Crystal & Symmetry & Case & Theory & Remark & Result \\
\hline
a shorted capacitor of polar (Pca21) HfO2 (001) between Cu(111) electrodes & - & 8 cation planes thick, fcc Cu strained to fit the film, abrupt single-domain model, polarization counted from cubic fluorite & RPBE on r²SCAN+rVV10 geometries & the same calculation in HSE06 missed its lab check; the electrode is strained by up to 5.3% & p-type Schottky barrier with polarisation pointing towards the interface 1.79 eV \\
HCOOH on CO-precovered Rh(211) (9.4 CO/nm²) & - & 1.07 nm² surface supercell & r²SCAN+rVV10//rev-vdW-DF2 & the same calculation in rev-vdW-DF2 missed its lab check on clean surfaces; the slab's lower magnetic state isn't used & adsorption energy, with more negative values meaning stronger binding -1.02 eV; adsorption energy penalty vs. the clean surface (positive = weaker binding) 0.17 eV \\
Mo3Al & Pm-3n & C bound to the Mo vacancy, C with 4 Mo and 2 Al neighbors & r²SCAN & - & C Bader charge -1.60 e; V_Bader(C) 13.0 Å3 \\
hydroxylated rutile SnO2(110), with 4.7 terminal OH and 4.7 bridging OH per nm² & - & C atom (in C4H10Ga; bonded to 2 H, C and Ga; one of 2 alike) of the adsorbed product of the step O-H* + GaEt3 → O-GaEt2* + C2H6, coverage 0.78 per nm² & r²SCAN on r²SCAN+rVV10 geometries & the product may have lower forms & Bader effective charge of carbon in the ground state -0.32 e; C Bader charge (core-hole state, incl. hole charge) -1.17 e; Bader electrons gained by the adsorbate upon core-hole creation (overestimates the charge transfer) 0.15; range of initial-state C 1s core-level shifts among like atoms (max − min) 0.11 eV \\
GaAs & - & defect pair of a Se dopant on an As site and a N dopant on an As site (Se_As–N_As), charge 0, spin 1/2, about Cs symmetry, nucleus: Ga with 4 As at 2.45 to 2.47 Å, 4.31 Å from the atom with the most spin, mean of 2 alike & PBEsol on HSE06 geometries & this charge is never the stable one; the cell is far too small for this state & local spin population from Voronoi analysis 0.020 electrons \\
homogeneous gas-phase silylation step ZrF4 + SiHCl3 → Zr(SiCl3)F3 + HF & - & - & PBE0-D3(BJ) on a saddle from the learned potential OrbMol-v2 & not checked against measurements; DFT didn't confirm this saddle & electronic energy of the transition structure in step 2 of the 2-step singlet mechanism referenced to the isolated reactants 173.3 kJ/mol \\
reaction Ir(C2H4)2(acac)* + O* → Ir(C2H4)2* + CH3C(O)2CHC(CH3)O* on Ir(211) precovered with 7.7 O per nm² & - & 1.82 nm² cell, acac: acetylacetonate & RPBE//rev-vdW-DF2 & the barrier may be too high, as the path starts above the reactants' lowest state; the path may rise further; only an estimate, as no saddle converged & activation barrier from reactants adsorbed at infinite separation 3.85 eV \\
alpha-quartz SiO2 & P3221 & Zr on Si's site next to interstitial O, charge -1, spin 1/2, about C1 symmetry, nucleus: O with 1 Si at 1.68 Å and 1 Zr at 2.05 Å, part of the defect, 2.04 Å from the atom with the most spin & DD-PBE0 on HSE06 geometries & - & a_iso(¹⁷O) -32.7 MHz; anisotropic ¹⁷O hyperfine coupling constant b (A∥ = a + 2b) -72.1 MHz; electric quadrupole interaction constant eQV_zz/h of O-17 -4.74 MHz; local spin population from Voronoi analysis 0.413 electrons \\